{"formula": "CdMoTe2 (cadmium molybdenum telluride)", "sg": "R-3c", "xc": "r²SCAN+rVV10", "crystallographic density D_x [g/cm^3]": 6.76, "energy relative to competing phases [meV/atom]": 195, "atomization energy per atom [eV/atom]": 3.28, "DOS at E_F [per eV per atom]": 0.29}
{"formula": "Ba2Sb2Te5", "sg": "C2221", "xc": "r2SCAN", "calculated minimum direct band gap [eV]": 1.55}
{"formula": "Li10Rh2H7", "sg": "P4/mmm", "xc": "r2SCAN", "E_f [eV/atom]": -0.3}
{"formula": "Cu3WSe5 (copper tungsten selenide)", "sg": "P-3", "xc": "r²SCAN+rVV10", "E_f [eV/atom]": -0.3}
{"formula": "Cu4FeTiO6 (copper iron titanium oxide)", "sg": "Cm", "xc": "r²SCAN+U", "E_f [eV/atom]": -1.5}
{"formula": "CrPdGe (chromium palladium germanide)", "sg": "P-62m", "xc": "r2SCAN", "atomic volume [Å³ per atom]": 15}
{"formula": "LuCrCoSi2 (lutetium chromium cobalt silicide)", "sg": "P4/nmm", "case": "j: 0.72, double counting: fixed, bands: pbesol, kelvin: 600", "xc": "PBEsol+DMFT at 600 K with J = 0.72 eV and a fixed double counting, paramagnetic", "paramagnetic DMFT band gap [eV]": 0.0, "DMFT mass enhancement 1/Z": 3.15, "Sommerfeld coefficient γ per formula unit from DMFT [mJ/(mol K²)]": 37.8, "max. long-lived local moment m_z (DMFT, PM phase) [μB]": 1.77, "largest equal-time local moment ⟨m_z²⟩^(1/2) from dynamical mean-field theory (DMFT) [μB]": 2.65}
{"formula": "Pd2CoGe (palladium cobalt germanide)", "sg": "I4/mmm", "xc": "r2SCAN", "crystallographic density D_x [g/cm^3]": 10.30, "energy relative to competing phases [meV/atom]": 235, "atomization energy per atom [eV/atom]": 4.36, "DOS at E_F [per eV per atom]": 0.41}
{"formula": "Sc2S3 (scandium sulfide)", "sg": "C2/m", "xc": "diffusion Monte Carlo on cohesion (with LDA's fixed nodes, against r²SCAN+rVV10)", "ΔE_coh (DMC − DFT) [eV/atom]": -0.32}
{"formula": "Cs2PtI6", "sg": "Fm-3m", "xc": "GLLB-SC", "calculated offset of the lowest direct bandgap above the fundamental bandgap with the GLLB-SC functional [eV]": 0.03}
{"formula": "Li4Cu5O10", "sg": "C2/m", "xc": "r2SCAN", "atomic volume [Å³ per atom]": 10}
{"formula": "MoFeGe (molybdenum iron germanide)", "sg": "Pnma", "xc": "r2SCAN", "magnetization M [Bohr magnetons per atom]": 0.0}
{"formula": "Co4Fe8V3O18(PO4)3", "sg": "C2", "case": "transition: Néel", "xc": "HSE06 fit to orders, Monte Carlo", "T_N from exchange constants fitted to HSE06 energies of spin configurations [K]": 250}
{"formula": "HfFe", "sg": "Cmcm", "xc": "r2SCAN", "E_f [eV/atom]": 0.0}
{"formula": "Cu2FeAlTe4 (copper iron aluminum telluride)", "sg": "P-4m2", "xc": "HSE06", "calculated band gap [eV]": 1.0}
{"formula": "BaSrCrRuO6", "sg": "P3m1", "xc": "r2SCAN", "atomic volume [Å³ per atom]": 13}
{"formula": "ordered Cd0.5Zn0.5Sb", "sg": "P2_1/m", "xc": "r2SCAN", "crystallographic density D_x [g/cm^3]": 5.93, "energy relative to competing phases [meV/atom]": 46, "atomization energy per atom [eV/atom]": 1.95, "DOS at E_F [per eV per atom]": 0.01}
{"formula": "Fe-Co-Sn compound Fe5Co4Sn", "sg": "R-3m", "case": "(11-20) facet", "xc": "r2SCAN", "γ_surf [J/m²]": 2.2}
{"formula": "Mn4As3 (manganese arsenide)", "sg": "C2/m", "xc": "r2SCAN", "remark": "the magnetic order is undecided", "maximum local magnetic moment [μB]": 4.00, "magnetization [T]": 0.41, "modulus of the electron spin polarization P(E_F) [%]": 26, "energy of the lowest non-ferromagnetic order relative to the ferromagnetic state [meV per magnetic atom]": -79}
{"formula": "Ni5FeTe4 (nickel iron telluride)", "sg": "Pc", "xc": "r2SCAN", "maximum local magnetic moment [μB]": 2.85, "magnetization [T]": 0.00, "modulus of the electron spin polarization P(E_F) [%]": 0.00, "energy of the lowest non-ferromagnetic order relative to the ferromagnetic state [meV per magnetic atom]": -62}
{"formula": "CaNiN", "sg": "P42/mmc", "xc": "isotropic Eliashberg theory in PBEsol", "superconducting critical temperature T_c from the isotropic Eliashberg equations [K]": 0.0}
{"formula": "FeTa2Te6", "sg": "C2/m", "xc": "r²SCAN+rVV10", "atomic volume [Å³ per atom]": 27}
{"formula": "Fe-Pt-Ga compound Fe4Pt3Ga", "sg": "I4/mmm", "case": "(301) facet", "xc": "r2SCAN", "γ_surf [J/m²]": 2.0}
{"formula": "RuSi2O6", "sg": "C2/c", "xc": "r2SCAN", "maximum local magnetic moment [μB]": 1.06, "magnetization [T]": 0.00, "energy of the lowest non-ferromagnetic order relative to the ferromagnetic state [meV per magnetic atom]": -15}